{"compound": "SnSi3O8", "space_group": "Immm", "system": "under uniaxial strain of -2.25% in the [100] direction", "method": "r²SCAN", "direction-averaged hole mass mh (harmonic mean) [mₑ]": 1.388, "elastic strain energy [meV per atom]": 8.198, "σ (uniaxial, tension positive) [GPa]": -13.11}
{"compound": "AuScBaTe3", "space_group": "Cmcm", "method": "AK13", "calculated smallest direct gap [eV]": 1.026}
{"compound": "3R-moly disulfide", "space_group": "R3m", "system": "sheared by +1.5% between the [1-100] and [0001] axes", "lab value": "MoS2 (P63/mmc): electron mass 0.85 m_e (approximate, electron-doped surface layer, density of order 1e13 cm-2, ARPES)", "method": "r2SCAN+D3(BJ)", "remark": "doubtful", "effective mass of electrons [mₑ]": 0.67}
{"compound": "Al4NiCuRh6", "space_group": "I4/mmm", "system": "+2.4% (001) biaxial strain", "method": "PBEsol", "calculated energy gap [eV]": 0.00}
{"compound": "Ni8Pd4Co", "space_group": "C2/m", "method": "EAM (force field)", "B0 [GPa]": 152}
{"compound": "fluorite-type silicon(IV) oxide", "lab value": "SiO2 (low quartz (α-quartz), P3121): formation enthalpy -910.9 kJ/mol (298 K)", "method": "HSE06+D3(BJ)", "remark": "doubtful: it includes the strain energy of another functional's geometry", "enthalpy of formation [eV/atom]": -1.71}
{"compound": "NiPt6Co2Fe3", "space_group": "Amm2", "system": "under 1.5 GPa", "method": "PBEsol", "lattice parameter along the a axis [Å]": 2.673, "cell length b [Å]": 5.357, "c lattice constant [Å]": 21.93, "density [g cm⁻³]": 16.02, "nearest-neighbor distance averaged over all atoms [Å]": 2.618, "shortest Ni–neighbor distance in the first coordination shell [Å]": 2.622}
{"compound": "Pb2ZnBeAs4", "space_group": "I-42m", "method": "HSE06", "calculated energy gap [eV]": 0.00}